crystal  symmetry  case  functional  remark  result  expt.
Hg3Se2Te  Imm2  on the lattice of Cd3Se2Te  LDA  -  calculated band gap 0.00 eV  -
ordered Na0.75Li0.25S  P3m1, No. 156  -  LDA  -  calculated band gap 1.11 eV  -
Li9Pb4  P63/mmc  -  MACE-MPA-0 (machine-learned potential)  -  elastic constant C44 8.41 GPa  -
TeSnO4  Cmmm  -  PBEsol  -  bulk modulus 172 GPa  -
InAlPSb  P3m1, No. 156  -1% (10-10) biaxial strain  PET-OMat-S (machine-learned potential)  -  volume 27.6 Å³/atom  -
TaW2SnSe3S5  P3m1, No. 156  +0.8% (0001) biaxial strain  vdW-DF-cx  doubtful: it includes the strain energy of another functional's geometry  energy relative to the unstrained cell 0.528 meV/atom  -
ScAl3O6  P-3m1, No. 164  -  HSE06  -  calculated smallest direct gap 6.059 eV  -
ordered Hf0.5Zr0.5Cl3  P312, No. 149  at p = 3 GPa  r2SCAN  -  density of states within about 0.2 eV of the Fermi level 0.735 states/eV per atom  -
ordered Cd0.5Zn0.5O  P3m1, No. 156  -0.75% (0001) biaxial strain  HSE06  -  calculated smallest direct gap 1.450 eV  -
ordered Hf0.25Zr0.75O2  Amm2, No. 38  -  PBEsol  -  longest distance from O to its first shell of neighbours 2.594 Å  -
SrFeCO2  P4/mmm, No. 123  -  PBEsol  -  volume 11.4 Å³/atom  -
ThCoSn4  Cmcm, No. 63  -  PET-OMat-S (machine-learned potential)  doubtful: it relaxed to a cell whose proportions differ from the given one's by over 8%  lowest optical phonon at the zone centre (negative if imaginary) 37.60 cm⁻¹  -
HfCrSi  Pnma, No. 62  -  PBE  -  magnetic moment 0.00 μB/atom  -
LuInO2Se  P2/m, No. 10  at p = 10 GPa  PBEsol  -  lattice constant a 4.220 Å; lattice constant b 3.344 Å; lattice constant c 5.982 Å; density 8.276 g/cm³; mean distance to the nearest neighbour 2.199 Å  -
gamma-CuBr  F-43m  -  GFN1-xTB (tight binding)  -  calculated smallest direct gap 2.183 eV  band gap 3.08 eV
ScGaAl2S6  R3, No. 146  -  PBE  -  volume 18.9 Å³/atom  -